{"formula": "Ba2Mg(AsO4)2", "sg": "P21/c", "case": "Ag interstitial (Ag_i)", "xc": "r²SCAN", "change in total magnetic moment of the cell on adding one Ag atom [μB]": 0.00}